| formula | symmetry | method | result |
|---|---|---|---|
| InVO<sub>4</sub> | C2/m | r²SCAN shifted to the HSE06 gap | refractive index at 589 nm (at 25° from c) 2.14; refractive index at 589 nm (at 42° from a) 2.32; refractive index at 589 nm (along b) 2.47 |
| Rb<sub>3</sub>TiBr<sub>6</sub> | P2<sub>1</sub>/c | r²SCAN+U+rVV10 shifted to the HSE06 gap | refractive index at 589 nm (at 11° from a) 1.78; refractive index at 589 nm (along b) 1.79; refractive index at 589 nm (at 23° from c) 1.80 |
| C<sub>5</sub>H<sub>14</sub>AsF<sub>3</sub>O<sub>2</sub>P<sub>2</sub> | P-1 | r²SCAN+rVV10 shifted to the HSE06 gap | refractive index at 589 nm (at 29° from a) 1.62; refractive index at 589 nm (at 39° from b) 1.65; refractive index at 589 nm (at 23° from c) 1.66 |
| C<sub>14</sub>H<sub>14</sub>Cl<sub>2</sub>N<sub>4</sub>Zn | P2<sub>1</sub> | r²SCAN+rVV10 shifted to the HSE06 gap | refractive index at 589 nm (at 16° from a) 1.71; refractive index at 589 nm (along b) 1.79; refractive index at 589 nm (at 22° from c) 1.86 |
| Sr4Ga(CN2)N3 | P21/c | r²SCAN shifted to the HSE06 gap | refractive index at 589 nm (at 20° from c) 2.25; refractive index at 589 nm (along b) 2.26; refractive index at 589 nm (at 12° from a) 2.45 |
| La<sub>3</sub>VO<sub>6</sub> | Cmc2<sub>1</sub> | r²SCAN+U shifted to the HSE06 gap | refractive index at 589 nm (along a) 2.03; refractive index at 589 nm (along b) 2.05; refractive index at 589 nm (along c) 2.07 |
| potassium lead cerium selenide KPb2CeSe4 | #10 | r²SCAN+rVV10 shifted to the HSE06 gap | refractive index at 589 nm (at 49° from c) 2.92; refractive index at 589 nm (along b) 2.97; refractive index at 589 nm (at 31° from a) 3.10 |
| CuScSnTe<sub>3</sub> | P2<sub>1</sub>/m | r²SCAN+rVV10 shifted to the HSE06 gap | refractive index at 589 nm (at 8° from c) 5.32; refractive index at 589 nm (nearly perpendicular to the bc plane) 5.05; refractive index at 589 nm (along b) 5.67 |
| Ba3As2S7 | C2/c | r²SCAN+rVV10 shifted to the HSE06 gap | refractive index at 589 nm (along b) 2.32; refractive index at 589 nm (perpendicular to the bc plane) 2.41; refractive index at 589 nm (along c) 2.44 |
| CaCrO4 | I41/amd | r²SCAN shifted to the HSE06 gap | refractive index at 589 nm (across c) 2.09; refractive index at 589 nm (along c) 2.21 |
| TiNiTeO6 | #163 | r²SCAN+U shifted to the HSE06 gap | refractive index at 589 nm (across c) 2.23; refractive index at 589 nm (along c) 2.06 |
| Tl2LaBiSe4 | P2/m | r²SCAN+rVV10 shifted to the HSE06 gap | refractive index at 589 nm (along a) 3.91; refractive index at 589 nm (perpendicular to the ab plane) 4.07; refractive index at 589 nm (along b) 4.16 |
| C<sub>8</sub>H<sub>20</sub>Cl<sub>2</sub>CoN<sub>4</sub>O<sub>4</sub> | P-1 | r²SCAN+rVV10 shifted to the HSE06 gap | refractive index at 589 nm (at 29° from b) 1.55; refractive index at 589 nm (nearly perpendicular to the bc plane) 1.57; refractive index at 589 nm (at 40° from c) 1.68 |
| ZnFeGaO<sub>4</sub> | Imma | r²SCAN+U shifted to the HSE06 gap | refractive index at 589 nm (along a) 2.06; refractive index at 589 nm (along b) 2.10; refractive index at 589 nm (along c) 2.08 |
| Rb<sub>5</sub>CuCl<sub>6</sub> | C2/m | r²SCAN+rVV10 shifted to the HSE06 gap | refractive index at 589 nm (at 52° from c) 1.57; refractive index at 589 nm (along b) 1.57; refractive index at 589 nm (at 35° from a) 1.60 |
| TlIn<sub>2</sub>GaSe<sub>4</sub> | I222 | r²SCAN+rVV10 shifted to the HSE06 gap | refractive index at 589 nm (along a) 3.64; refractive index at 589 nm (along b) 3.80; refractive index at 589 nm (along c) 3.67 |
| Sr<sub>3</sub>C<sub>3</sub>Te | P-6m2 | r²SCAN shifted to the HSE06 gap | refractive index at 589 nm (across c) 2.31; refractive index at 589 nm (along c) 3.39 |
| Ca<sub>2</sub>Ag<sub>2</sub>F<sub>7</sub> | C2/m | r²SCAN shifted to the HSE06 gap | refractive index at 589 nm (at 22° from a) 0.15; refractive index at 589 nm (along b) 1.31; refractive index at 589 nm (at 33° from c) 1.47 |
| C<sub>27</sub>H<sub>33</sub>N<sub>3</sub>O<sub>5</sub> | P1 | r²SCAN+rVV10 shifted to the HSE06 gap | refractive index at 589 nm (at 42° from a) 1.61; refractive index at 589 nm (at 19° from c) 1.76; refractive index at 589 nm (at 35° from b) 1.91 |
| Ca<sub>4</sub>SnSe<sub>5</sub> | C2/m | r²SCAN+rVV10 shifted to the HSE06 gap | refractive index at 589 nm (at 58° from c) 2.71; refractive index at 589 nm (along b) 2.72; refractive index at 589 nm (at 29° from a) 2.74 |
| ErCoH6 | R-3m | r²SCAN shifted to the HSE06 gap | refractive index at 589 nm (across c) 2.61; refractive index at 589 nm (along c) 2.73 |
| C<sub>16</sub>H<sub>8</sub>O<sub>3</sub> | P-1 | r²SCAN+rVV10 shifted to the HSE06 gap | refractive index at 589 nm (at 25° from b) 1.54; refractive index at 589 nm (at 8° from c) 2.00; refractive index at 589 nm (at 31° from a) 2.90 |
| C<sub>8</sub>H<sub>10</sub>CoN<sub>4</sub>O<sub>6</sub>S<sub>2</sub> | P-1 | r²SCAN+rVV10 shifted to the HSE06 gap | refractive index at 589 nm (at 60° from b) 1.56; refractive index at 589 nm (at 29° from a) 1.96; refractive index at 589 nm (at 38° from c) 2.01 |
| Na2Pa2O5Cl2 | I4/mmm | r²SCAN shifted to the HSE06 gap + spin-orbit coupling | refractive index at 589 nm (across c) 1.84; refractive index at 589 nm (along c) 1.82 |